Computed values

Q: What does SevenNet-l3i5+D3(BJ) (machine-learned potential) give for LuO3Sc (space group No. 194)?
A: The second-order elastic constant C44 is 80.06 GPa, the polycrystalline Poisson's ratio ν (Hill average) is 0.313, the polycrystalline longitudinal sound velocity is 6.139 km/s, the polycrystalline transverse sound velocity is 3.204 km/s and the Debye temperature from elastic constants is 453.5 K.

Task: estimate the WC result for NaMg2AlS4 (space group I-42m).
Answer: second-order elastic constant C44 24.88 GPa, polycrystalline Poisson's ratio ν (Hill average) 0.353, polycrystalline longitudinal sound velocity 5.101 km/s, polycrystalline transverse sound velocity 2.430 km/s and Debye temperature from elastic constants 287.7 K

Task: estimate the PET-OMat-S (machine-learned potential) result for Ni3Pt2Y (space group No. 191).
Answer: second-order elastic constant C44 64.43 GPa, polycrystalline Poisson's ratio ν (Hill average) 0.311, polycrystalline longitudinal sound velocity 4.622 km/s, polycrystalline transverse sound velocity 2.419 km/s and Debye temperature from elastic constants 322.7 K

Task: estimate the PET-OMat-S (machine-learned potential) result for C4HfTa2W (space group No. 160).
Answer: second-order elastic constant C44 221.8 GPa and polycrystalline Poisson's ratio ν (Hill average) 0.249

Task: estimate the SevenNet-l3i5+D3(BJ) (machine-learned potential) result for Ga2Al2NP3 (space group P3m1).
Answer: second-order elastic constant C44 33.19 GPa, polycrystalline Poisson's ratio ν (Hill average) 0.343, Vickers hardness (empirical model) 4.837 GPa, polycrystalline longitudinal sound velocity 6.145 km/s, polycrystalline transverse sound velocity 3.002 km/s and Debye temperature from elastic constants 386.4 K

Task: estimate the MACE-MPA-0 (machine-learned potential) result for AlBaZn2 (space group No. 160).
Answer: second-order elastic constant C44 19.14 GPa, polycrystalline Poisson's ratio ν (Hill average) 0.263, polycrystalline longitudinal sound velocity 3.871 km/s, polycrystalline transverse sound velocity 2.194 km/s and Debye temperature from elastic constants 245.6 K

Task: estimate the PET-OMAD-S (machine-learned potential) result for Cu6La2Sr (space group No. 191) (remark: doubtful: it relaxed to a cell whose proportions differ from the given one's by over 8%).
Answer: second-order elastic constant C44 18.03 GPa, polycrystalline Poisson's ratio ν (Hill average) 0.364, polycrystalline longitudinal sound velocity 3.474 km/s, polycrystalline transverse sound velocity 1.604 km/s and Debye temperature from elastic constants 198.5 K

Q: What does MACE-MPA-0 (machine-learned potential) give for AlAs2B3P2 (space group No. 156) (remark: doubtful: it relaxed to a cell whose proportions differ from the given one's by over 8%)?
A: The second-order elastic constant C44 is 37.80 GPa, the polycrystalline Poisson's ratio ν (Hill average) is 0.321, the Vickers hardness (empirical model) is 6.302 GPa, the polycrystalline longitudinal sound velocity is 6.375 km/s, the polycrystalline transverse sound velocity is 3.274 km/s and the Debye temperature from elastic constants is 448.1 K.

Q: What does PBEsol give for AgMgSn (space group No. 216)?
A: The second-order elastic constant C44 is 29.45 GPa, the polycrystalline Poisson's ratio ν (Hill average) is 0.331, the polycrystalline longitudinal sound velocity is 3.943 km/s, the polycrystalline transverse sound velocity is 1.981 km/s and the Debye temperature from elastic constants is 234.9 K.

Task: estimate the SevenNet-l3i5 (machine-learned potential) result for Fe2Mn5Ni3 (space group No. 123).
Answer: second-order elastic constant C44 110.3 GPa and polycrystalline Poisson's ratio ν (Hill average) 0.336

Q: What does PBEsol give for AgCuF6 (space group No. 148)?
A: The second-order elastic constant C44 is 33.47 GPa, the highest spin magnetic moment among all atomic sites is 0.613 Bohr magnetons, the polycrystalline Poisson's ratio ν (Hill average) is 0.149, the polycrystalline longitudinal sound velocity is 3.543 km/s, the polycrystalline transverse sound velocity is 2.275 km/s and the Debye temperature from elastic constants is 313.0 K.

Q: What does SevenNet-0 (machine-learned potential) give for Cu2La4O (space group No. 139) (remark: doubtful: it relaxed to a cell whose proportions differ from the given one's by over 8%)?
A: The second-order elastic constant C44 is 8.71 GPa, the polycrystalline Poisson's ratio ν (Hill average) is 0.381, the polycrystalline longitudinal sound velocity is 3.354 km/s, the polycrystalline transverse sound velocity is 1.473 km/s and the Debye temperature from elastic constants is 167.4 K.

Q: What does EAM (force field) give for CuPd3Pt2 (space group No. 123)?
A: The second-order elastic constant C44 is 84.58 GPa, the polycrystalline Poisson's ratio ν (Hill average) is 0.364, the polycrystalline longitudinal sound velocity is 4.322 km/s, the polycrystalline transverse sound velocity is 2.000 km/s and the Debye temperature from elastic constants is 276.4 K.

Q: What does PBEsol give for Pd2NiTe6 (space group P-31m)?
A: The second-order elastic constant C44 is 27.10 GPa, the polycrystalline Poisson's ratio ν (Hill average) is 0.303, the polycrystalline longitudinal sound velocity is 3.567 km/s, the polycrystalline transverse sound velocity is 1.895 km/s and the Debye temperature from elastic constants is 220.7 K.

Q: What does PBEsol give for AgCa2 (space group No. 189)?
A: The second-order elastic constant C44 is 20.53 GPa, the polycrystalline Poisson's ratio ν (Hill average) is 0.325, the polycrystalline longitudinal sound velocity is 3.774 km/s, the polycrystalline transverse sound velocity is 1.923 km/s and the Debye temperature from elastic constants is 208.1 K.

Q: What does PET-OMat-S (machine-learned potential) give for Al2RhW (space group No. 65) (remark: doubtful: it relaxed to a cell whose proportions differ from the given one's by over 8%)?
A: The second-order elastic constant C44 is 115.6 GPa, the polycrystalline Poisson's ratio ν (Hill average) is 0.342, the polycrystalline longitudinal sound velocity is 5.307 km/s, the polycrystalline transverse sound velocity is 2.598 km/s and the Debye temperature from elastic constants is 356.4 K.

Task: estimate the SevenNet-0+D3(BJ) (machine-learned potential) result for BiIMgSr (space group No. 166).
Answer: second-order elastic constant C44 6.88 GPa and polycrystalline Poisson's ratio ν (Hill average) 0.303

Q: What does EAM (force field) give for Ta2Zr (space group No. 194)?
A: The second-order elastic constant C44 is 37.66 GPa, the polycrystalline Poisson's ratio ν (Hill average) is 0.358, the polycrystalline longitudinal sound velocity is 4.036 km/s, the polycrystalline transverse sound velocity is 1.896 km/s and the Debye temperature from elastic constants is 233.1 K.

Task: estimate the PET-OMat-S (machine-learned potential) result for Cr2Fe5 (space group I4/mmm).
Answer: second-order elastic constant C44 66.84 GPa, polycrystalline Poisson's ratio ν (Hill average) 0.288, polycrystalline longitudinal sound velocity 5.703 km/s, polycrystalline transverse sound velocity 3.110 km/s and Debye temperature from elastic constants 458.6 K

Q: What does MACE-MPA-0 (machine-learned potential) give for GeNiPd (space group No. 189)?
A: The second-order elastic constant C44 is 62.34 GPa, the polycrystalline Poisson's ratio ν (Hill average) is 0.355, the polycrystalline longitudinal sound velocity is 4.803 km/s, the polycrystalline transverse sound velocity is 2.279 km/s and the Debye temperature from elastic constants is 318.8 K.

Task: estimate the PET-MAD-S 1.6+D3(BJ) (machine-learned potential) result for Al2BGaN4 (space group No. 82).
Answer: second-order elastic constant C44 214.6 GPa, polycrystalline Poisson's ratio ν (Hill average) 0.226, Vickers hardness (empirical model) 23.24 GPa, polycrystalline longitudinal sound velocity 10.09 km/s, polycrystalline transverse sound velocity 6.002 km/s and Debye temperature from elastic constants 942.2 K

Q: What does MACE-MPA-0 (machine-learned potential) give for N4NbTaTi2 (space group No. 139)?
A: The second-order elastic constant C44 is 58.14 GPa, the polycrystalline Poisson's ratio ν (Hill average) is 0.331, the polycrystalline longitudinal sound velocity is 6.916 km/s, the polycrystalline transverse sound velocity is 3.474 km/s and the Debye temperature from elastic constants is 534.3 K.

Task: estimate the EAM (force field) result for AuAl8 (space group I4/mmm).
Answer: second-order elastic constant C44 26.58 GPa and polycrystalline Poisson's ratio ν (Hill average) 0.367

Q: What does PBEsol give for AuRuTa (space group No. 107)?
A: The second-order elastic constant C44 is 106.1 GPa and the polycrystalline Poisson's ratio ν (Hill average) is 0.380.